First-principles data

crystal  symmetry  theory  result
iron platinum (FePt)  No. 12  r²SCAN  ⟨q<sub>Bader</sub>⟩(Fe) 0.73 e; ⟨q<sub>Bader</sub>⟩(Pt) -0.73 e
Hf<sub>2</sub>Ni<sub>2</sub>Cu<sub>2</sub>InAl  No. 115  r²SCAN  ⟨q<sub>Bader</sub>⟩(Hf) 1.51 e; ⟨q<sub>Bader</sub>⟩(Ni) -1.23 e; ⟨q<sub>Bader</sub>⟩(Cu) -0.86 e; ⟨q<sub>Bader</sub>⟩(In) -0.07 e; ⟨q<sub>Bader</sub>⟩(Al) 1.24 e
RbMnZrF<sub>7</sub>  No. 63  r²SCAN+U  ⟨q<sub>Bader</sub>⟩(Rb) 0.93 e; ⟨q<sub>Bader</sub>⟩(Mn) 1.69 e; ⟨q<sub>Bader</sub>⟩(Zr) 2.88 e; ⟨q<sub>Bader</sub>⟩(F) -0.79 e
Hf<sub>2</sub>Ti<sub>4</sub>Au<sub>3</sub>C<sub>3</sub>  No. 15  r²SCAN  ⟨q<sub>Bader</sub>⟩(Hf) 1.83 e; ⟨q<sub>Bader</sub>⟩(Ti) 1.58 e; ⟨q<sub>Bader</sub>⟩(Au) -1.23 e; ⟨q<sub>Bader</sub>⟩(C) -2.11 e
C<sub>10</sub>H<sub>11</sub>NO<sub>2</sub>  No. 4  r²SCAN+rVV10  ⟨q<sub>Bader</sub>⟩(C) 0.30 e; ⟨q<sub>Bader</sub>⟩(H) 0.06 e; ⟨q<sub>Bader</sub>⟩(O) -1.17 e; ⟨q<sub>Bader</sub>⟩(N) -1.32 e
Cs<sub>4</sub>SnO<sub>4</sub>  No. 14  r²SCAN+rVV10  ⟨q<sub>Bader</sub>⟩(Cs) 0.81 e; ⟨q<sub>Bader</sub>⟩(Sn) 2.23 e; ⟨q<sub>Bader</sub>⟩(O) -1.37 e
MnCu<sub>2</sub>Au<sub>6</sub>  No. 12  r²SCAN  ⟨q<sub>Bader</sub>⟩(Mn) 1.04 e; ⟨q<sub>Bader</sub>⟩(Cu) 0.34 e; ⟨q<sub>Bader</sub>⟩(Au) -0.29 e
SrSnS<sub>2</sub>F  No. 129  r²SCAN  ⟨q<sub>Bader</sub>⟩(Sr) 1.63 e; ⟨q<sub>Bader</sub>⟩(Sn) 1.32 e; ⟨q<sub>Bader</sub>⟩(S) -1.05 e; ⟨q<sub>Bader</sub>⟩(F) -0.85 e
TiV<sub>4</sub>  No. 136  r²SCAN  ⟨q<sub>Bader</sub>⟩(Ti) 0.73 e; ⟨q<sub>Bader</sub>⟩(V) -0.18 e
Ag<sub>3</sub>Zn<sub>4</sub>Al<sub>4</sub>  No. 2  r²SCAN  ⟨q<sub>Bader</sub>⟩(Ag) -0.74 e; ⟨q<sub>Bader</sub>⟩(Zn) -0.16 e; ⟨q<sub>Bader</sub>⟩(Al) 0.71 e
YAu9Zn3  C2/m  r²SCAN  ⟨q<sub>Bader</sub>⟩(Y) 1.93 e; ⟨q<sub>Bader</sub>⟩(Au) -0.41 e; ⟨q<sub>Bader</sub>⟩(Zn) 0.58 e
LaFeGeN  No. 129  r²SCAN  ⟨q<sub>Bader</sub>⟩(La) 1.77 e; ⟨q<sub>Bader</sub>⟩(Fe) 0.17 e; ⟨q<sub>Bader</sub>⟩(Ge) -0.23 e; ⟨q<sub>Bader</sub>⟩(N) -1.71 e
BaAgSb2  P4/nmm  r²SCAN+rVV10  ⟨q<sub>Bader</sub>⟩(Ba) 1.28 e; ⟨q<sub>Bader</sub>⟩(Ag) -0.13 e; ⟨q<sub>Bader</sub>⟩(Sb) -0.57 e
LiTi<sub>2</sub>I<sub>6</sub>  No. 2  r²SCAN+U+rVV10  ⟨q<sub>Bader</sub>⟩(Li) 0.90 e; ⟨q<sub>Bader</sub>⟩(Ti) 1.50 e; ⟨q<sub>Bader</sub>⟩(I) -0.65 e
Ba6NSe2I3  C2/m  r²SCAN+rVV10  ⟨q<sub>Bader</sub>⟩(Ba) 1.27 e; ⟨q<sub>Bader</sub>⟩(N) -1.93 e; ⟨q<sub>Bader</sub>⟩(Se) -1.52 e; ⟨q<sub>Bader</sub>⟩(I) -0.87 e
BiTeSe  No. 12  r²SCAN+rVV10  ⟨q<sub>Bader</sub>⟩(Bi) 0.98 e; ⟨q<sub>Bader</sub>⟩(Te) -0.24 e; ⟨q<sub>Bader</sub>⟩(Se) -0.74 e
V<sub>4</sub>Cr<sub>3</sub>Fe<sub>2</sub>  No. 164  r²SCAN  ⟨q<sub>Bader</sub>⟩(V) 0.59 e; ⟨q<sub>Bader</sub>⟩(Cr) -0.19 e; ⟨q<sub>Bader</sub>⟩(Fe) -0.91 e
cubic Laves phase CaIr<sub>2</sub>  -  r²SCAN  ⟨q<sub>Bader</sub>⟩(Ca) 1.38 e; ⟨q<sub>Bader</sub>⟩(Ir) -0.69 e
LaCoIn<sub>5</sub>  No. 123  r²SCAN  ⟨q<sub>Bader</sub>⟩(La) 1.22 e; ⟨q<sub>Bader</sub>⟩(Co) -0.45 e; ⟨q<sub>Bader</sub>⟩(In) -0.15 e
ordered In<sub>0.75</sub>Ga<sub>0.25</sub>Bi  No. 215  r²SCAN+rVV10  ⟨q<sub>Bader</sub>⟩(In) 0.29 e; ⟨q<sub>Bader</sub>⟩(Ga) 0.02 e; ⟨q<sub>Bader</sub>⟩(Bi) -0.22 e
La<sub>4</sub>CAs  No. 15  r²SCAN  ⟨q<sub>Bader</sub>⟩(La) 0.98 e; ⟨q<sub>Bader</sub>⟩(C) -2.02 e; ⟨q<sub>Bader</sub>⟩(As) -1.89 e
C<sub>14</sub>H<sub>10</sub>O<sub>4</sub>S<sub>2</sub>  No. 15  r²SCAN+rVV10  ⟨q<sub>Bader</sub>⟩(C) 0.20 e; ⟨q<sub>Bader</sub>⟩(H) 0.20 e; ⟨q<sub>Bader</sub>⟩(O) -1.24 e; ⟨q<sub>Bader</sub>⟩(S) 0.08 e
Ca<sub>2</sub>IrSn<sub>8</sub>  No. 123  r²SCAN  ⟨q<sub>Bader</sub>⟩(Ca) 1.34 e; ⟨q<sub>Bader</sub>⟩(Ir) -1.26 e; ⟨q<sub>Bader</sub>⟩(Sn) -0.18 e
Na<sub>2</sub>Rh<sub>2</sub>GeSe<sub>6</sub>  No. 12  r²SCAN  ⟨q<sub>Bader</sub>⟩(Na) 0.85 e; ⟨q<sub>Bader</sub>⟩(Rh) 0.39 e; ⟨q<sub>Bader</sub>⟩(Ge) 1.01 e; ⟨q<sub>Bader</sub>⟩(Se) -0.58 e
La<sub>2</sub>ZrRh<sub>4</sub>As<sub>3</sub>  No. 115  r²SCAN  ⟨q<sub>Bader</sub>⟩(La) 1.53 e; ⟨q<sub>Bader</sub>⟩(Zr) 1.48 e; ⟨q<sub>Bader</sub>⟩(Rh) -0.71 e; ⟨q<sub>Bader</sub>⟩(As) -0.57 e
KLi<sub>6</sub>ZrO<sub>6</sub>  No. 166  r²SCAN  ⟨q<sub>Bader</sub>⟩(K) 0.81 e; ⟨q<sub>Bader</sub>⟩(Li) 0.88 e; ⟨q<sub>Bader</sub>⟩(Zr) 2.61 e; ⟨q<sub>Bader</sub>⟩(O) -1.45 e
C<sub>8</sub>H<sub>8</sub>Cl<sub>2</sub>CoN<sub>4</sub>S<sub>2</sub>  No. 15  r²SCAN+rVV10  ⟨q<sub>Bader</sub>⟩(Co) 1.23 e; ⟨q<sub>Bader</sub>⟩(C) 0.43 e; ⟨q<sub>Bader</sub>⟩(N) -1.33 e; ⟨q<sub>Bader</sub>⟩(H) 0.24 e; ⟨q<sub>Bader</sub>⟩(S) 0.04 e; ⟨q<sub>Bader</sub>⟩(Cl) -0.69 e
YMgFe  Cmcm  r²SCAN  ⟨q<sub>Bader</sub>⟩(Y) 1.40 e; ⟨q<sub>Bader</sub>⟩(Mg) 0.17 e; ⟨q<sub>Bader</sub>⟩(Fe) -1.57 e
KTlCd2Cl6  C2/c  r²SCAN+rVV10  ⟨q<sub>Bader</sub>⟩(K) 0.87 e; ⟨q<sub>Bader</sub>⟩(Tl) 0.73 e; ⟨q<sub>Bader</sub>⟩(Cd) 1.21 e; ⟨q<sub>Bader</sub>⟩(Cl) -0.67 e
ErCd<sub>3</sub>  No. 63  r²SCAN  ⟨q<sub>Bader</sub>⟩(Er) 1.45 e; ⟨q<sub>Bader</sub>⟩(Cd) -0.48 e
Mg<sub>2</sub>NbRh<sub>4</sub>In  No. 123  r²SCAN  ⟨q<sub>Bader</sub>⟩(Mg) 1.60 e; ⟨q<sub>Bader</sub>⟩(Nb) 1.34 e; ⟨q<sub>Bader</sub>⟩(Rh) -1.24 e; ⟨q<sub>Bader</sub>⟩(In) 0.44 e
In<sub>3</sub>CrF<sub>6</sub>  No. 148  r²SCAN+U  ⟨q<sub>Bader</sub>⟩(In) 0.89 e; ⟨q<sub>Bader</sub>⟩(Cr) 2.04 e; ⟨q<sub>Bader</sub>⟩(F) -0.79 e